DFT results

cubic V-Zr compound VZr in Pm-3m by DFT-PBEsol (remark: not the ground state) => θ$_D$ from elastic constants 268.3 K
orthorhombic osmium diselenide (OsSe$_2$) in Pnnm by DFT-r2SCAN => θ$_D$ from elastic constants 390.5 K
monoclinic strontium selenite (SrSeO$_3$) in P2$_1$/m by DFT-PBEsol => θ$_D$ from elastic constants 319.5 K
Al3As2Sb in Imm2 by PET-OMat-S (machine-learned potential) => θ$_D$ from elastic constants 342.6 K
rhombohedral Ge$_2$ZrTiO$_6$ in R3m by MACE-MPA-0 (machine-learned potential) => θ$_D$ from elastic constants 357.8 K
FeB-type titanium monosilicide by DFT-r2SCAN => θ$_D$ from elastic constants 671.1 K
triclinic copper scandium aluminum oxide Cu$_2$ScAlO$_4$ in P-1, same cell size and shape as Cu$_2$InAlO$_4$ by DFT-PBE => θ$_D$ from elastic constants 515.6 K
rhombohedral yttrium indium gallium oxide YIn$_2$GaO$_6$ in R3 by DFT-PBE => θ$_D$ from elastic constants 432.4 K
ScInN2 in R-3m by DFT-PBE => θ$_D$ from elastic constants 598.4 K
monoclinic ordered AlP$_{0.25}$As$_{0.75}$ in Pm by PET-OMAD-S (machine-learned potential) => θ$_D$ from elastic constants 386.9 K
galena (lead sulfide), orthorhombic Pmmn starting cell by DFT (LDA) => θ$_D$ from elastic constants 238.6 K [expt.: Debye temperature = 229 K (rock salt, 300 K)]
Ga4Al2P3As3 in Pm by PET-OMat-S (machine-learned potential) => θ$_D$ from elastic constants 383.4 K
orthorhombic In$_2$GaSbAs$_2$ in Imm2 by PET-OMat-S (machine-learned potential) => θ$_D$ from elastic constants 236.6 K
cubic vanadium nickel silicide VNiSi in F-43m by DFT-r2SCAN => θ$_D$ from elastic constants 473.3 K
monoclinic Ge$_{11}$Si in Cm by DFT-PBEsol => θ$_D$ from elastic constants 365.1 K
hexagonal zinc telluride (ZnTe) in P6$_4$22 by Stillinger-Weber (force field) (remark: doubtful: it relaxed to a cell whose proportions differ from the given one's by over 8%) => θ$_D$ from elastic constants 187.7 K [expt.: ZnTe (F-43m): Debye temperature = 223 K]